ordered In0.2Ga0.8P0.2Sb0.8 [R3m], (10-10) biaxial strain, ε = +2% | PBEsol | electronic density of states near the Fermi level (within about 0.2 eV): 0.079 states/eV per atom | strain energy: 6.704 meV per atom | ⟨σ_∥⟩ (tension positive): 1.904 GPa